PET-OMAD-S (machine-learned potential) run on BaHgO2 (R-3m) finished: shear modulus (Hill average) = 12.93 GPa, Young's modulus (Hill average) = 35.71 GPa, elastic constant C11 = 60.96 GPa, elastic constant C12 = 30.01 GPa, elastic constant C13 = 42.17 GPa, elastic constant C33 = 136.2 GPa